Computed values

rev-vdW-DF2 gives the reaction Rh(Me-amd)(CO)2* + O* → Rh(Me-amd)(CO)* + CO2* on Rh(111) (Me-amd: N,N'-dimethylacetamidinate) (remark: the saddle is only one stage's, and another may be higher; DFT didn't follow the whole path) a stretched Rh-C bond length in the TS geometry (bond breaking) of 3.16 Å, a transition-state C–O distance for the bond being formed of 1.82 Å, a magnitude of the TS imaginary frequency with the slab atoms held fixed of 457 cm⁻¹, a net QTAIM charge on the adsorbate in the transition state of -0.66 e and a ZPVE correction to the forward barrier height of -0.03 eV.